DD-PBE0 on HSE06 geometries gives the H-H pair (H_i–H_i) in monoclinic ZrO2 (charge -1, spin 1/2, about C1 symmetry, nucleus: Zr with 7 O at 2.11 to 2.29 Å and 1 H at 2.40 Å, with the most spin) (remark: hardly checked against measurements for such a metal; this charge is never the stable one; much of the isotropic part may be the PAW potential's error; the isotropic part is numerically unsure by about 3 MHz; the orbital term is left out, and may be large; the isotropic part lacks core polarization) an isotropic ⁹¹Zr HFCC of 69.7 MHz.